Crystal	System	Method	Remark	Result
N dangling bond bonded to two Si, close to the interface of Si3N4 on polar GaN faces	2.4 Å into the amorphous Si3N4 from interface 2, the N face, (000-1), of GaN against Si3N4, total charge 0, reaction: N• + H2 → N-H + H	r2SCAN	one path at one site in one model; the released atom ends up bonded, not free; not checked against measurements	E_IS − E(DB⁰) − E(H2, gas) 0.36 eV; energy of the transition state with respect to the neutral dangling bond plus free H2 1.27 eV; asymptotic reaction energy (separated reactants to separated products) 0.57 eV
C dangling bond (backed by three C) near the interface of SiO2 on diamond(111)	0.7 Å into the diamond from interface 1, total charge 0, reaction: C• + H2 → C-H + H	LC-ωPBE	one path at one site in one model; not checked against measurements	E_IS − E(DB⁰) − E(H2, gas) 0.08 eV; energy of the transition state with respect to the neutral dangling bond plus free H2 0.74 eV; ΔE_FS vs. DB⁰ + H2(g) 0.00 eV; asymptotic reaction energy (separated reactants to separated products) -0.05 eV
•Si≡C3 defect near the SiO2/4H-SiC(1-100) interface	0.3 Å into the 4H-SiC from interface 2, total charge 0, reaction: Si• + H2 → Si-H + H	r²SCAN+rVV10	one path at one site in one model; the same calculation in HSE06 missed its lab check	E_IS − E(DB⁰) − E(H2, gas) 0.01 eV; asymptotic reaction energy (separated reactants to separated products) 0.84 eV
SiO2 on Si(001)	Si dangling bond (backed by three Si, a model of the Pb1 centre) near the interface, 0.6 Å into the Si from interface 2, total charge 0, reaction: Si• + H2 → Si-H + H	r2SCAN	one path at one site in one model; the same calculation in HSE06 missed its lab check	E_IS − E(DB⁰) − E(H2, gas) 0.09 eV; energy of the transition state with respect to the neutral dangling bond plus free H2 1.12 eV; asymptotic reaction energy (separated reactants to separated products) 1.17 eV
dangling bond of O3≡Si• type near the SiO2/Si0.75Ge0.25(110) interface (Si0.75Ge0.25 strained to Si)	4.3 Å into the amorphous SiO2 from interface 2, total charge 0, reaction: Si• + H2 → Si-H + H	r²SCAN+rVV10	one path at one site in one model; the reactants have a lower arrangement; the same calculation in HSE06 missed its lab check	E_IS − E(DB⁰) − E(H2, gas) 0.22 eV
•N≡Ga2Al center near the Si3N4 interface with polar Al0.25Ga0.75N surfaces	1.0 Å into the Al0.25Ga0.75N from interface 2, the N face, (000-1), of Al0.25Ga0.75N against Si3N4, total charge 0, reaction: N• + H2 → N-H + H	r²SCAN+rVV10	one path at one site in one model; the bonds that change differ from those named; the released atom ends up bonded, not free; an end point may not be fully relaxed; the path dips below its start; not checked against measurements	E_IS − E(DB⁰) − E(H2, gas) 0.39 eV
•Si≡C3 defect near the Al2O3/4H-SiC(0001) interface	0.8 Å into the 4H-SiC from interface 1, the Si face, (0001), of 4H-SiC against Al2O3, total charge 0, reaction: Si• + H2 → Si-H + H	r2SCAN	one path at one site in one model; the same calculation in HSE06 missed its lab check	E_IS − E(DB⁰) − E(H2, gas) 0.17 eV; energy of the transition state with respect to the neutral dangling bond plus free H2 0.70 eV; ΔE_FS vs. DB⁰ + H2(g) 0.61 eV; asymptotic reaction energy (separated reactants to separated products) 0.74 eV
a Si dangling bond (backed by three Si) near the interface of Si2N2O on Si(001)	1.0 Å into the Si from interface 2, total charge 0, reaction: Si• + H2 → Si-H + H	HSE06	one path at one site in one model; the released atom ends up bonded, not free; an end point may not be fully relaxed; this method missed its lab check	E_IS − E(DB⁰) − E(H2, gas) 0.63 eV; energy of the transition state with respect to the neutral dangling bond plus free H2 1.46 eV; asymptotic reaction energy (separated reactants to separated products) 1.24 eV
Ge dangling bond with three Ge back-bonds in the near-interface region of Ge(001) covered by SiO2	1.1 Å into the Ge from interface 2, total charge 0, reaction: Ge• + H2 → Ge-H + H	HISS	one path at one site in one model; not checked against measurements	E_IS − E(DB⁰) − E(H2, gas) -0.03 eV; energy of the transition state with respect to the neutral dangling bond plus free H2 1.37 eV; ΔE_FS vs. DB⁰ + H2(g) 1.32 eV; asymptotic reaction energy (separated reactants to separated products) 1.32 eV
near-interface N dangling bond back-bonded to three Ga atoms in SiO2/GaN(1-100)	0.7 Å into the GaN from interface 2, total charge 0, reaction: N• + H2 → N-H + H	HISS	one path at one site in one model; not checked against measurements	E_IS − E(DB⁰) − E(H2, gas) -0.01 eV; energy of the transition state with respect to the neutral dangling bond plus free H2 0.28 eV; ΔE_FS vs. DB⁰ + H2(g) -0.48 eV; asymptotic reaction energy (separated reactants to separated products) -0.48 eV
a Si dangling bond (backed by two Si and one Ge) near the interface of HfO2/SiO2 on Si0.5Ge0.5(001) strained to Si	0.5 Å into the Si0.5Ge0.5 from interface 1, the upper (001) face of Si0.5Ge0.5 against SiO2, total charge 0, reaction: Si• + H2 → Si-H + H	LC-ωPBE	one path at one site in one model; the bonds that change differ from those named; the released atom ends up bonded, not free; the same calculation in HSE06 missed its lab check	E_IS − E(DB⁰) − E(H2, gas) -0.19 eV; energy of the transition state with respect to the neutral dangling bond plus free H2 1.31 eV; ΔE_FS vs. DB⁰ + H2(g) -0.01 eV; asymptotic reaction energy (separated reactants to separated products) 0.93 eV
Si dangling bond (backed by three Si) near the interface of HfO2/SiO2 on Si(001) (model 2)	0.6 Å into the Si from interface 1, the upper (001) face of Si against SiO2, total charge 0, reaction: Si• + H2 → Si-H + H	RPBE	one path at one site in one model; the same calculation in HSE06 missed its lab check	E_IS − E(DB⁰) − E(H2, gas) 0.10 eV; energy of the transition state with respect to the neutral dangling bond plus free H2 1.37 eV; asymptotic reaction energy (separated reactants to separated products) 1.26 eV